Computed values

crystal; symmetry; method; volume per atom [A^3/atom]
AgInSn; P2/m; DFT-PBEsol; 22.4
GeGaBiSe; P3m1; rev-vdW-DF2; 28.3
MgZn3SeTe3; Cm; DFT-PBEsol; 27.7
Hf3Zr3GaBi2; P-62m; HSE12s; 22.3